| compound | symmetry | case | theory | remark | result |
|---|---|---|---|---|---|
| IrSi | Pnma | S trapped at a vacancy of Si, S next to 6 Ir and 2 Si, including the vacancy's formation, S taken from H2S with release of H2, removed Si referred to the pure element | r2SCAN | not checked against measurements | solution energy without ZPE correction 2.09 eV; E_sol (with ZPE) 2.01 eV |
| NTa2 | P-31m | zirconium-for-tantalum substitution | RPBE on r2SCAN geometries | not checked against measurements | heat of solution of zirconium (references: bulk Zr and bulk Ta) -0.60 eV |
| Ni3Si | Pm-3m | chromium-for-nickel substitution | PBEsol on r2SCAN geometries | not checked against measurements | heat of solution of chromium (references: bulk Cr and bulk Ni) 1.05 eV |
| a-Ga2O3 | - | one Ar atom, most stable site in a single supercell, center 1.49 Å from the nearest unperturbed host atom, shortest guest–host distance d(Ar–O) = 2.67 Å | r2SCAN+rVV10 | not checked against measurements; a learned potential made the glass; bonds of the glass change | ΔE_sol (free gas → dissolved state, negative if exothermic) 1.44 eV; ZPE term in the dissolution energy 0.03 eV |
| AlRu | Pm-3m | vanadium-for-aluminum substitution, Δμ_i ≤ 0 and vacancy E_f ≥ 0 as the only bounds on the rich limits, no limits from other compounds | r2SCAN | not checked against measurements | solution energy of V under Ru-rich conditions, relative to bulk V -1.57 eV; solution energy of V under Al-rich conditions, relative to bulk V -0.15 eV |
| Si3Ti5 | P63/mcm | C bound to the Ti vacancy, C at V_Ti, lowest-energy of the inequivalent Ti sites, CN = 5 Ti, E_f of V_Ti included, μ_C from CH4 releasing H2, μ_Ti from pure Ti | PBEsol on rescaled r2SCAN geometries | not checked against measurements; a site further from the vacancy may bind it more | solution energy without ZPE correction 3.81 eV; solution energy E_sol with r²SCAN ZPE 3.25 eV |
| an extra Fe atom in hydrogenated amorphous silicon nitride (SiN:H) with 20% H | - | charge +3, Fermi level at mid-gap, mean over cells' lowest sites | PBEsol on r2SCAN geometries | not checked against measurements; the glass is a bond-switching model; an electronic state is unsure; the guest binds to a flaw of the glass in some cells | heat of solution relative to bulk Fe 5.87 eV; solution energy (atomic Fe reference) 0.21 eV |
| an extra La atom in amorphous Al3O3N | - | charge +1, Fermi level at mid-gap, mean over cells' lowest sites | r2SCAN | not checked against measurements; a learned potential made the glass | heat of solution relative to bulk La -0.64 eV; solution energy (atomic La reference) -4.57 eV |
| Ag | Fm-3m | beryllium substitutional | PBEsol on r2SCAN geometries | not checked against measurements | heat of solution of Be from bulk beryllium 0.69 eV |
| Pd2Si | P-62m | yttrium-for-silicon substitution, most favorable crystallographically distinct site | r2SCAN | not checked against measurements | heat of solution of yttrium (references: bulk Y and bulk Si) 0.06 eV |
| extra cobalt atom in organosilicate glass (SiCOH) with one methyl group per three Si | - | q = 0, average of the lowest-energy sites of the cells | HSE06 on r2SCAN geometries | not checked against measurements; the glass is a bond-switching model | solution energy (atomic Co reference) -0.56 eV |
| RhSi | Pnma | antimony in an interstitial position | optB86b-vdW on r2SCAN geometries | not checked against measurements; it pushes an atom of Si off its site | heat of solution of Sb from bulk antimony 3.52 eV |
| CMo2 | Pbcn | B bound to the C vacancy, B with 6 Mo neighbors, incl. vacancy formation, μ_B from α-B, μ_C from elemental C | PBEsol on rescaled r2SCAN geometries | not checked against measurements | solution energy without ZPE correction 0.05 eV |
| Be_i in amorphous Ni60Nb40 | - | relaxed from the largest voids, site-averaged | RPBE on r2SCAN geometries | not checked against measurements; a learned potential made the glass | heat of solution relative to bulk Be -0.34 eV |
| N3Nb4 | I4/mmm | manganese-for-niobium substitution, lowest of the nonequivalent sites, elemental-reference or zero-vacancy-energy bounds for the rich limits, equilibrium with other compounds disregarded | RPBE on r2SCAN geometries | not checked against measurements | solution energy of Mn under Nb-rich conditions, relative to bulk Mn 1.43 eV; solution energy of Mn under N-rich conditions, relative to bulk Mn 0.06 eV |
| CMo | P-6m2 | osmium-for-molybdenum substitution | optB86b-vdW on r2SCAN geometries | not checked against measurements | heat of solution of osmium (references: bulk Os and bulk Mo) 0.85 eV |
| NZr | Fm-3m | iron-for-zirconium substitution, Δμ_i ≤ 0 and vacancy E_f ≥ 0 as the only bounds on the rich limits, no limits from other compounds | PBEsol on r2SCAN geometries | not checked against measurements | solution energy of Fe under Zr-rich conditions, relative to bulk Fe 3.67 eV; solution energy of Fe under N-rich conditions, relative to bulk Fe 0.70 eV |